Calculated properties

compound & space group & case & method & remark & result \\
\hline
NaBiZr$_{2}$O$_{6}$ & No. 44 & - & r2SCAN & - & hole conductivity effective mass (directional harmonic mean) 1.732 m₀ \\
BaAu$_{2}$SnS$_{2}$Se$_{2}$ & No. 5 & - & r2SCAN & - & hole conductivity effective mass (directional harmonic mean) 0.596 m₀; polycrystalline shear modulus in the Voigt-Reuss-Hill approximation 10.29 GPa; polycrystalline Young's modulus (Hill) 27.58 GPa; Voigt-Reuss-Hill Poisson ratio ν$_{VRH}$ 0.341; isotropic aggregate V$_{P}$ 2.580 km/s \\
LaZrTaO$_{6}$ & No. 163 & - & r²SCAN+D3(BJ)-ATM & doubtful & hole conductivity effective mass (directional harmonic mean) 1.928 m₀ \\
ZnBe$_{4}$S$_{2}$Se$_{3}$ & No. 44 & - & rVV10 & doubtful & hole conductivity effective mass (directional harmonic mean) 0.490 m₀ \\
PdO2 & P-3m1 & - & LDA (VWN) & - & hole conductivity effective mass (directional harmonic mean) 3.354 m₀ \\
Ga$_{2}$AlSbAs$_{2}$ & No. 8 & - & r2SCAN & - & hole conductivity effective mass (directional harmonic mean) 0.148 m₀; polycrystalline shear modulus in the Voigt-Reuss-Hill approximation 41.61 GPa; polycrystalline Young's modulus (Hill) 103.2 GPa; Voigt-Reuss-Hill Poisson ratio ν$_{VRH}$ 0.240; Vickers hardness (empirical model) 6.283 GPa \\
Ga$_{3}$Al$_{2}$BN$_{6}$ & No. 156 & - & r2SCAN & - & hole conductivity effective mass (directional harmonic mean) 0.643 m₀ \\
ordered AgIn$_{0.5}$Ga$_{0.5}$O$_{2}$ & No. 166 & m/n superlattice, m = 1, n = 1 & PBEsol & doubtful & hole conductivity effective mass (directional harmonic mean) 0.695 m₀ \\
BiNbO4 & C2/c & - & MS1 & - & hole conductivity effective mass (directional harmonic mean) 0.717 m₀ \\
Y$_{3}$Sc$_{2}$In$_{2}$N$_{7}$ & No. 139 & - & r2SCAN & - & hole conductivity effective mass (directional harmonic mean) 0.404 m₀ \\
ordered CsSr$_{0.5}$Ca$_{0.5}$Cl$_{3}$ & No. 225 & - & PBEsol & doubtful: two programs disagree under PBEsol & hole conductivity effective mass (directional harmonic mean) 1.843 m₀ \\
AgAlSiSe$_{4}$ & No. 82 & - & r2SCAN & - & hole conductivity effective mass (directional harmonic mean) 0.921 m₀ \\